r2SCAN run on Ti2La5O12 (C2/m) finished: C46 = 6.2 GPa
r2SCAN+rVV10 run on InLaSr2Te4 (P2/m) finished: C44 = 30.8 GPa, C55 = 32.0 GPa, C66 = 20.2 GPa, C15 = -16.6 GPa, C25 = 12.8 GPa, C35 = -1.0 GPa
r2SCAN+rVV10 run on CaBi2O7B2 (Pnma) finished: C11 = 168 GPa, C12 = 22.4 GPa, C13 = 40.2 GPa, C22 = 108 GPa, C23 = 41.2 GPa, C33 = 82.1 GPa
r2SCAN run on Ga3RhY2 (Cm) finished: C46 = 12.1 GPa
r2SCAN run on Zr2HfC2 (C2/c) finished: C46 = 9.1 GPa
r2SCAN+U run on TiYSi2O7 (C2) finished: C11 = 334 GPa, C12 = 105 GPa, C13 = 125 GPa, C22 = 205 GPa, C23 = 123 GPa, C33 = 218 GPa
r2SCAN+rVV10 run on GaNa3Se3 (P21/c) finished: C44 = 10.3 GPa, C55 = 13.1 GPa, C66 = 7.8 GPa, C15 = -1.0 GPa, C25 = 5.1 GPa, C35 = -0.1 GPa
r2SCAN run on CuRh5Mg6 (Immm) finished: C11 = 206 GPa, C12 = 94.3 GPa, C13 = 59.2 GPa, C22 = 166 GPa, C23 = 92.1 GPa, C33 = 207 GPa
r2SCAN+rVV10 run on MgNa4Si2Te6 (C2) finished: C11 = 52.0 GPa, C12 = 13.8 GPa, C13 = 16.6 GPa, C22 = 52.2 GPa, C23 = 13.6 GPa, C33 = 42.6 GPa
r2SCAN run on In3Ba4 (R-3) finished: C15 = 3.0 GPa
r2SCAN run on Ga6InMg6 (Immm) finished: C44 = 17.0 GPa, C55 = 15.7 GPa, C66 = 11.3 GPa
r2SCAN run on LiBa3Ru2O9 (Cmcm) finished: C11 = 167 GPa, C12 = 66.2 GPa, C13 = 49.8 GPa, C22 = 156 GPa, C23 = 46.2 GPa, C33 = 180 GPa
r2SCAN run on K4CaPu3O12 (Im-3m) finished: C11 = 215 GPa, C12 = 45.9 GPa, C44 = 41.1 GPa
r2SCAN run on In6Zn2RhZr2 (P4/mmm) finished: C11 = 169 GPa, C12 = 54.3 GPa, C13 = 68.5 GPa, C33 = 159 GPa, C44 = 51.7 GPa, C66 = 46.5 GPa
r2SCAN+rVV10 run on rock-salt cerium monoantimonide finished: C11 = 139 GPa, C12 = 9.1 GPa, C44 = 21.7 GPa
r2SCAN run on Sc4Ni2RhZn (R-3m) finished: C11 = 176 GPa, C12 = 83.3 GPa, C13 = 78.3 GPa, C33 = 178 GPa, C44 = 51.9 GPa, C14 = -0.2 GPa
r2SCAN+rVV10 run on C26H40P2 (P-1) finished: C24 = 2.0 GPa, C25 = -1.3 GPa, C26 = 1.4 GPa, C34 = 1.3 GPa, C35 = 0.6 GPa, C36 = -1.9 GPa
r2SCAN+rVV10 run on C26H30Cl2F2N4O2Pd (P-1) finished: C44 = 12.0 GPa, C55 = 4.0 GPa, C66 = 5.7 GPa, C14 = 0.4 GPa, C15 = 2.0 GPa, C16 = -1.9 GPa
r2SCAN run on RuBa3O6 (P21/c) finished: C46 = 10.8 GPa
r2SCAN+rVV10 run on Sn2La6SbSe3 (C2/m) finished: C46 = -10.0 GPa
r2SCAN run on lanthanum orthovanadate (P21/c) finished: C44 = 40.4 GPa, C55 = 27.5 GPa, C66 = 34.9 GPa, C15 = 1.6 GPa, C25 = -10.6 GPa, C35 = -0.2 GPa
r2SCAN run on W3Ta4 (Cm) finished: C44 = 74.5 GPa, C55 = 89.3 GPa, C66 = 80.5 GPa, C15 = 3.1 GPa, C25 = -5.3 GPa, C35 = 9.0 GPa
r2SCAN+U run on La2MgCrO6 (P-1) finished: C24 = -29.9 GPa, C25 = 14.9 GPa, C26 = 7.8 GPa, C34 = -1.5 GPa, C35 = -6.4 GPa, C36 = 10.2 GPa
r2SCAN+rVV10 run on La3GeBi (Cmcm) finished: C44 = 26.0 GPa, C55 = 32.0 GPa, C66 = 36.9 GPa
r2SCAN run on La2NiZrS5 (Cmc21) finished: C11 = 179 GPa, C12 = 48.9 GPa, C13 = 61.7 GPa, C22 = 128 GPa, C23 = 65.1 GPa, C33 = 129 GPa
r2SCAN run on ReSi2O3(PO4)3 (P-1) finished: C24 = 2.2 GPa, C25 = -6.8 GPa, C26 = -1.6 GPa, C34 = 7.0 GPa, C35 = -26.6 GPa, C36 = -2.8 GPa
r2SCAN run on CuRhMg3 (Cmcm) finished: C44 = 64.1 GPa, C55 = 12.7 GPa, C66 = 64.8 GPa
r2SCAN run on K2Cu3P4O12F4 (P21/c) finished: C11 = 65.3 GPa, C12 = 19.3 GPa, C13 = 18.7 GPa, C22 = 84.9 GPa, C23 = 27.2 GPa, C33 = 60.0 GPa
r2SCAN run on strontium hexafluorozirconate (Fm-3m) finished: C11 = 137 GPa, C12 = 8.5 GPa, C44 = 5.4 GPa
r2SCAN run on Sn3Pd2RhScLa2 (Amm2) finished: C44 = 41.7 GPa, C55 = 25.7 GPa, C66 = 58.8 GPa
r2SCAN run on Zr2Hf (Cmcm) finished: C44 = 40.7 GPa, C55 = 42.6 GPa, C66 = 47.4 GPa
r2SCAN run on Al3Mg9Sr (C2/m) finished: C44 = 38.6 GPa, C55 = 26.3 GPa, C66 = 27.1 GPa, C15 = 0.7 GPa, C25 = -2.4 GPa, C35 = 0.3 GPa